AlF₃ (amorphous), reaction Al* + 3 F* + 2 Ga(NMe2)3(g) → Al vacancy + AlF(NMe2)2(g) + 2 GaF(NMe2)2(g) at a top Al atom (originally bonded to 5 F), 1.39 nm^2 surface supercell by r²SCAN+rVV10 (remark: this method missed its lab check on which materials etch; one site of one small amorphous model) => overall reaction energy per atom removed 4.93 eV
fluorinated (111)-oriented slab of bixbyite In₂O₃ with 3.4 × 10¹⁴ fluorine atoms per cm², reaction In* + 3 F* + NH3(g) → In vacancy + InF3(NH3)(g) at a top In atom (originally bonded to 3 O and 3 F), 1.78 nm^2 surface supercell by rev-vdW-DF2//r²SCAN+rVV10 (remark: not checked against measurements) => overall reaction energy per atom removed 4.14 eV
bulk HfF₄ crystal (C2/c), etch reaction HfF4(s) + Hacnac(g) → HfF3(acnac)(g) + HF(g) (acnac = 4-iminopent-2-en-2-olate) by r²SCAN+rVV10 => overall reaction energy per atom removed 2.47 eV
fluorinated ZnO(10-10) in the wurtzite structure, 11.9×10¹⁴ F/cm², reaction Zn* + 2 F* + SiI4(g) → Zn vacancy + ZnFI(g) + SiFI3(g) at a top Zn atom (originally bonded to 4 F and 1 O), 1.34 nm^2 surface supercell by rev-vdW-DF2//r²SCAN+rVV10 (remark: r2SCAN+rVV10 missed its lab check on which materials etch; the surface is metastable, as it has a lower form) => overall reaction energy per atom removed 0.84 eV
fluorinated α-Al2O3(0001), with 10.2 F per nm², reaction Al* + 3 F* + Zn(C2H5)2(g) → Al vacancy + AlF2(C2H5)(g) + ZnF(C2H5)(g) at a top Al atom (originally bonded to 3 F and 3 O), in a rebuilt form of the surface, 1.37 nm² cell by HSE06-D3(BJ)//r²SCAN+rVV10 (remark: r2SCAN+rVV10 missed its lab check on which materials etch; the starting site has a lower form; the surface has many rebuilt forms, and lower ones may exist) => overall reaction energy per atom removed 5.05 eV
bulk HfF₄ crystal (C2/c), etch reaction HfF4(s) + 4 CH4(g) → Hf(CH3)4(g) + 4 HF(g) by r²SCAN+rVV10 => overall reaction energy per atom removed 12.58 eV
bulk LiF crystal (Fm-3m), etch reaction LiF(s) + HCOOH(g) → Li(HCOO)(g) + HF(g) by r²SCAN+rVV10 => overall reaction energy per atom removed 2.58 eV
(110) surface of MgF₂, reaction Mg* + 2 F* + 2 HCOOH(g) → Mg vacancy + Mg(HCOO)2(g) + 2 HF(g) at a top Mg atom (originally bonded to 5 F), 1.58 nm^2 surface supercell by r²SCAN+rVV10 (remark: this method missed its lab check on which materials etch) => overall reaction energy per atom removed 5.31 eV
bulk Ga₂O₃ crystal (C2/m), etch reaction 1/2 Ga2O3(s) + 3 HCl(g) + CO(g) → GaCl3(CO)(g) + 1.5 H2O(g) by r²SCAN+rVV10 => overall reaction energy per atom removed -0.35 eV
(0001) surface of LaF₃, reaction La* + 3 F* + 2 HBr(g) → La vacancy + LaFBr2(g) + 2 HF(g) at a top La atom (originally bonded to 9 F), 1.33 nm^2 surface supercell by r²SCAN+rVV10 (remark: this method missed its lab check on which materials etch) => overall reaction energy per atom removed 6.21 eV
chlorinated monoclinic HfO2(-111), with 9.2 Cl per nm², reaction Hf* + 4 Cl* + 3 HBr(g) → Hf vacancy + HfClBr3(g) + 3 HCl(g) at a top Hf atom (originally bonded to 4 O and 3 Cl), 1.31 nm² cell by HSE06-D3(BJ)//r²SCAN+rVV10 (remark: r2SCAN+rVV10 missed its lab check on which materials etch; includes the strain of a crowded layer; may include a rearrangement of the surface) => overall reaction energy per atom removed 1.81 eV
bulk GaF₃ crystal (R-3c), etch reaction GaF3(s) + Hacac(g) → GaF2(acac)(g) + HF(g) by r²SCAN+rVV10 => overall reaction energy per atom removed 1.83 eV
ScF3(100) at its fivefold site, reaction Sc* + 3 F* + 2 HCOOH(g) → Sc vacancy + ScF(HCOO)2(g) + 2 HF(g) at a top Sc atom (originally bonded to 5 F), 1.62 nm² cell by ωB97M-V//r²SCAN+rVV10 (remark: r2SCAN+rVV10 missed its lab check on which materials etch; the vacancy's form may be peculiar to r2SCAN+rVV10) => overall reaction energy per atom removed 4.98 eV
MgCl2(10-14), reaction Mg* + 2 Cl* + iPrOH(g) → Mg vacancy + MgCl(OiPr)(g) + HCl(g) at a top Mg atom (originally bonded to 5 Cl), 1.56 nm² cell by r²SCAN+rVV10 (remark: this method missed its lab check on which materials etch) => overall reaction energy per atom removed 4.23 eV
fluorinated anatase TiO₂(101), with 10.3 F per nm², reaction Ti* + 4 F* + Hacac(g) → Ti vacancy + TiF3(acac)(g) + HF(g) at a top Ti atom (originally bonded to 4 O and 2 F), 1.16 nm^2 surface supercell by r²SCAN+rVV10 (remark: this method missed its lab check on which materials etch) => overall reaction energy per atom removed 3.56 eV
bulk ZrF₄ crystal (C2/c), etch reaction ZrF4(s) + 2 H(Me2amd)(g) → ZrF2(Me2amd)2(g) + 2 HF(g) (Me2amd = N,N'-dimethylacetamidinate) by r²SCAN+rVV10 => overall reaction energy per atom removed 3.42 eV
fluorinated (-111)-oriented slab of monoclinic ZrO₂ with 18.0 × 10¹⁴ fluorine atoms per cm², reaction Zr* + 4 F* + 2 Hhfac(g) → Zr vacancy + ZrF2(hfac)2(g) + 2 HF(g) at a top Zr atom (originally bonded to already come out onto the surface, 6.4 Å from its site, and has 6 F), for a reconstructed variant of the surface, lateral cell area 1.33 nm² by HSE06-D3(BJ)//r²SCAN+rVV10 (remark: r2SCAN+rVV10 missed its lab check on which materials etch; the surface has many rebuilt forms, and lower ones may exist; the surface is metastable, as it has a lower form) => overall reaction energy per atom removed 2.11 eV
(010) surface of YF₃, reaction Y* + 3 F* + 3 SiCl4(g) → Y vacancy + YCl3(g) + 3 SiFCl3(g) at a top Y atom (originally bonded to 8 F), 1.66 nm^2 surface supercell by RPBE//r²SCAN+rVV10 (remark: r2SCAN+rVV10 missed its lab check on which materials etch) => overall reaction energy per atom removed 2.40 eV
amorphous AlOF, reaction Al* + 3 F* + CO(g) → Al vacancy + AlF3(CO)(g) at a top Al atom (originally bonded to 4 F and 2 O), in a rebuilt form of the surface, 1.39 nm² cell by rev-vdW-DF2//r²SCAN+rVV10 (remark: not checked against measurements; one site of one small amorphous model) => overall reaction energy per atom removed 4.03 eV
(10-14) surface of NiCl₂, reaction Ni* + 2 Cl* + 2 pyridine(g) → Ni vacancy + NiCl2(py)2(g) (py = pyridine) at a top Ni atom (originally bonded to 5 Cl), 1.44 nm^2 surface supercell by rev-vdW-DF2//r²SCAN+rVV10 (remark: not checked against measurements; a structure isn't fully relaxed; another spin state is close in energy; its electronic state is in doubt) => overall reaction energy per atom removed 0.55 eV
(110) surface of ZnF₂, reaction Zn* + 2 F* + 2 HCl(g) → Zn vacancy + ZnCl2(g) + 2 HF(g) at a top Zn atom (originally bonded to 5 F), 1.65 nm^2 surface supercell by RPBE//r²SCAN+rVV10 (remark: r2SCAN+rVV10 missed its lab check on which materials etch) => overall reaction energy per atom removed 0.61 eV
InF3(01-12), reaction In* + 3 F* + 3 HI(g) → In vacancy + InI3(g) + 3 HF(g) at a top In atom (originally bonded to 6 F), 1.17 nm² cell by r²SCAN+rVV10 (remark: this method missed its lab check on which materials etch) => overall reaction energy per atom removed 2.19 eV
(001) surface of SnF₄, reaction Sn* + 4 F* + PMe3(g) → Sn vacancy + SnF4(PMe3)(g) at a top Sn atom (originally bonded to 6 F), 1.65 nm^2 surface supercell by HSE06-D3(BJ)//r²SCAN+rVV10 (remark: not checked against measurements) => overall reaction energy per atom removed 2.53 eV